Calculations on SiGe3S4Se4 (P1) with DFT (LDA) (remark: doubtful) yield a hole eff. mass (directional harmonic avg.) of 0.555 mₑ. Calculations on InGa2Al2As5 (I-4m2) with DFT (PBEsol) yield a hole eff. mass (directional harmonic avg.) of 0.117 mₑ, a VRH shear modulus G of 37.38 GPa, a Young's modulus (Voigt–Reuss–Hill average) of 94.66 GPa, an elastic modulus C11 of 124.8 GPa and an elastic modulus C12 of 26.96 GPa. With r2SCAN+rVV10, we obtain for a sheet of SnO (Pmn21) (3 layers) a hole eff. mass (directional harmonic avg.) of 2.220 mₑ. Calculations on In2AlAs3 (Pm) with revPBE+D3(BJ) yield a hole eff. mass (directional harmonic avg.) of 0.068 mₑ.